Calculated properties

Crystal, Space group, System, Method, Remark, Result
"a 2-atom Bi cluster on bare Si(100), with buckled dimers (p(2×2))", -, "lowest form found, unreacted with the surface", rev-vdW-DF2, the same calculation in r2SCAN+rVV10 missed its lab check, per-atom dissociation energy of the supported cluster into isolated adatoms 0.78 eV; E_(N−1) + E1 − EN (adsorbed clusters and isolated adatom) 1.57 eV; Eb/n relative to isolated gas-phase atoms (positive = bound) 3.53 eV
adlayer of RuCp on Al/Ru-terminated RuAl(110), -, supercell area of 1.77 nm², rev-vdW-DF2, "not checked against measurements; at best metastable in rev-vdW-DF2; a forced packing, past saturation", "ΔEf per adsorbate at 4.5 nm^-2 vs. Ru(s), CH4(g), H2(g), mean 5.70 eV"
β-Si3N4(0001) surface with 6.0 NH2 and 6.0 NH groups per nm², -, "Cl atom (in Cl5H5HfN3Si2; bonded to Si; Cl-Si 2.35 Å) of the adsorbed product of the step Hf-N-H* + Si2Cl6 → Hf-N-Si(SiCl3)Cl2* + HCl (earlier: HfCl4 binds at N-H and loses Cl as HCl, then NH3 replaces the grafted group's Cl with NH2, releasing HCl (three times); SiCl3 = trichlorosilyl), coverage 0.67 × 10¹⁴ cm⁻²", r2SCAN ΔSCF on r2SCAN+rVV10 geometries, "its lab check passed, but had no case like this; the product may have lower forms", "Cl 2p3/2 binding energy (referenced to the vacuum level of the adsorbate-free surface, calibrated to one measured line) 201.25 eV"
the gas-phase protolysis Ni(tmeda)Cl2 + H2O2 → Ni(tmeda)(OOH)Cl + HCl, -, tmeda: tetramethylethylenediamine, ωB97X-D3(BJ), -, "Ni-O distance (new bond, first product) 1.89 angstrom; Mayer bond order of the new Ni-O bond in the first product 0.84; q_Hirshfeld(Ni) in product 1 0.27 e; length of the newly formed H–Cl bond in the second product 1.28 angstrom; H–Cl Mayer bond order in the second product (new bond) 0.99"
rutile SnO2, P42/mnm, "Se on O's site, neutral, Se relaxed off the site, 1e20 defects/cm³, 300 K, relaxation-time approximation", HSE06 (partly with r2SCAN force constants) + T-matrix and Boltzmann transport, the same calculation in r2SCAN missed its lab check, vibrational frequency below which modes carry 50% of the phonon heat flux 2.5 THz; MFP at the 50% point of the phonon thermal conductivity accumulation function 80 nm
tetragonal Bi2O2Se, No. 139, "(001) cleavage, anti-ThCr2Si2-type structure, cut between atomic planes 1.81 Å apart, with Se outermost on one side and Bi on the other", r2SCAN, -, decohesion energy without relaxation at a separation of 0.15 Å beyond the equilibrium interplanar spacing 0.037 J/m^2; decohesion energy without relaxation at a separation of 0.3 Å beyond the equilibrium interplanar spacing 0.141 J/m^2; decohesion energy without relaxation at a separation of 0.45 Å beyond the equilibrium interplanar spacing 0.298 J/m^2; decohesion energy without relaxation at a separation of 0.6 Å beyond the equilibrium interplanar spacing 0.492 J/m^2; decohesion energy without relaxation at a separation of 0.8 Å beyond the equilibrium interplanar spacing 0.780 J/m^2; decohesion energy without relaxation at a separation of 0.91 Å beyond the equilibrium interplanar spacing 0.944 J/m^2
SiH2Cl2* → SiH2Cl* + Cl* on Rh(100), -, -, harmonic transition-state theory on r2SCAN+rVV10//rev-vdW-DF2, the same calculation in rev-vdW-DF2 missed its lab check on barriers; it probably has a faster way to split; no saddle was found on the path; a reactant or product has no intact minimum; further bonds break past the saddle, log10 of the fraction of gas-phase collisions with the surface that lead to reaction at 300 °C 0.0
"MgZnO2 (Pmc2₁) with H replacing 1.56% of the O atoms, a dopant density of 6.6×10²⁰ cm⁻³", -, "ordered alloy, periodic array of neutral dopants, site beside 2 Mg and 2 Zn, at the undoped r2SCAN lattice, site symmetry m", r2SCAN, "the same calculation in HSE06 missed its lab check; another form is close in energy, and other methods may prefer it", "relative shift in the optical (conductivity) effective mass caused by the spin–orbit interaction (undoped host, rigid-band model, matched electron concentration) 0.0 %"
missing O atom near the interface of noncrystalline Al2O3 with the β-Ga2O3(-201) surface, -, "3.3 Å into β-Ga2O3 from interface 1, site bonded to 3 Ga", HISS, one site in one model; the same calculation in HSE06 missed its lab check, effective correlation energy U_eff at charge state +1 -0.32 eV
Zn in place of Ga at the 180° domain wall on (21-30) in wurtzite GaN, -, "an IDB* with a kink every 2½ cells, whose step moves those kinks, charge -1, one defect per 87 Å² of wall", PBEsol on r2SCAN+rVV10 geometries, "not checked against measurements; uncorrected for its images' field, which can attract the wall", domain-wall binding energy of the defect (positive = bound) 0.043 eV; absolute value of the defect energy difference between the two domains 0.000 eV
amorphous In-Ga-Zn-O (In:Ga:Zn = 2:3:1), -, "Ga atom (neighbours O at 1.82, 1.84, 1.88 and 2.00 Å; nearest metal Ga at 3.01 Å; 4.82 Å from the defect) at an O vacancy (charge +1; the missing O was bonded to 1 In and 2 Ga; nearest metals Ga at 1.8 Å, In at 2.0 Å, Ga at 2.2 Å, Zn at 3.0 Å and In at 3.2 Å)", r2SCAN, a learned potential made the glass; this form is never the stable one in HSE06, spin-up minus spin-down s-electron count in the atomic PAW sphere 0.003 electrons; p-orbital spin population in the atom's PAW sphere 0.003 electrons; net spin of d character in the atom's projector augmented-wave sphere 0.001 electrons
amorphous In-Zn oxide (In:Zn = 1:5), -, "O atom (neighbours Zn at 1.90 Å (which has 4 O), Zn at 1.93 Å (4 O), Zn at 1.95 Å (4 O), Zn at 1.97 Å (4 O)), defect-free, quenched sample 5, 1 eV broadening, energy scale calibrated to ZnO's measured peak", r2SCAN with half a core hole, not checked against measurements; a learned potential made the glass, O K-edge XAS peak cross-section (1st of 3 peaks) 1.21 Mb; maximum cross-section σ_max of O K-edge absorption peak 2 of 3 0.59 Mb; maximum cross-section of the 3rd of 3 peaks in the O K-edge absorption spectrum 0.62 Mb